Simulation summary

Formula, Functional, Remark, Result
Fm-3m NbN(100) on F-43m ErNiSb(100), r2SCAN+rVV10, this method failed a lab check: work of separation, W_sep 1.87 J m-2
interface between a-AlYO3 and 4H-SiC, dielectric-dependent PBE0, a learned potential made the glass, calculated forbidden gap width of the dielectric 6.42 eV
"dititanium nitride (110) on a rhombohedral copper aluminum oxide (01-12) substrate, coincidence cell 2", r2SCAN+rVV10 with HSE06 band edges, this method failed a lab check: a barrier's change between two metals on one substrate, Schottky barrier to the conduction band 1.16 eV; Schottky barrier to the valence band 2.34 eV
nickel(II) sulfide (02-21) deposited on aluminum phosphide (110), r2SCAN+rVV10, -, shortest nearest-neighbor distance across the interface 2.17 Å; interface dipole potential 0.523 eV
"mercuric iodide (001) deposited on Ca4P2O (001), coincidence cell 2", r2SCAN+rVV10, -, W_sep 0.604 J m-2; shortest nearest-neighbor distance across the interface 2.55 Å; interface dipole potential 1.37 eV
HoMg (110) on a copper germanium sulfide (010) substrate, r2SCAN+rVV10 with HSE06 band edges, this method failed a lab check: a barrier's change between two metals on one substrate; 4f levels left out, Schottky barrier to the conduction band 0.250 eV; Schottky barrier to the valence band 0.980 eV
cobalt monosilicide (100) deposited on barium hydride bromide (001), r2SCAN+rVV10, -, shortest nearest-neighbor distance across the interface 2.49 Å; interface dipole potential 0.559 eV
P63/mmc Mg(10-10) on I4/m Nb4N5(100), r2SCAN+rVV10, -, W_sep 2.17 J m-2; shortest nearest-neighbor distance across the interface 2.09 Å; work function of Mg minus that of Nb4N5 -0.790 eV
W3Ni gate on a-Al2O3, r2SCAN with HSE06 band edges, a learned potential made the glass; doubtful, Schottky barrier to the valence band 4.21 eV
phosphorus pentoxide (100) deposited on trigonal silica (01-11), r2SCAN+rVV10, -, W_sep 0.546 J m-2; shortest nearest-neighbor distance across the interface 1.57 Å; interface dipole potential 0.686 eV
Cmme Pb2OClF(001) on P42/mnm GeO2(110), r2SCAN+rVV10, -, W_sep 0.919 J m-2; shortest nearest-neighbor distance across the interface 1.89 Å; interface dipole potential -1.31 eV
Rb2HgO2 (001)/AgIn5Se8 (001) heterostructure, r2SCAN+rVV10 with HSE06 band edges, -, valence band step from AgIn5Se8 to Rb2HgO2 0.697 eV; conduction band step from AgIn5Se8 to Rb2HgO2 2.91 eV
yttrium indium oxide (10-10)/indium arsenide (100) heterostructure, r2SCAN+rVV10 with HSE06 band edges, -, valence band step from InAs to YInO3 -2.66 eV; conduction band step from InAs to YInO3 0.621 eV
"Fm-3m Al(111) on Fd-3m Mg2GeO4(111), fit 2", r2SCAN+rVV10, -, shortest nearest-neighbor distance across the interface 1.76 Å; interface dipole potential -2.60 eV
C2/m HgCdO2(100) on F-43m ScPtSb(110), r2SCAN+rVV10 with HSE06 band edges, -, valence band step from ScPtSb to HgCdO2 -2.01 eV; conduction band step from ScPtSb to HgCdO2 -0.941 eV
hexagonal cadmium sulfide (10-10) deposited on potassium azide (100), r2SCAN+rVV10, -, W_sep 0.337 J m-2; shortest nearest-neighbor distance across the interface 2.40 Å; interface dipole potential 1.21 eV